DFT results

* ZrSiSe<sub>4</sub> (space group P-4m2, no. 115), at 2 GPa: PBEsol DOS within ~0.2 eV of E<sub>F</sub> 0.185 states/eV per atom